{"compound": "MnTeMoO6", "system": "nanosheet", "method": "r2SCAN meta-GGA", "electron affinity χ [eV]": 4.8}
{"compound": "SrHN", "space_group": "#107", "system": "(110) facet, 13.2 Å thick film", "method": "rev-vdW-DF2", "electron affinity χ [eV]": 1.8}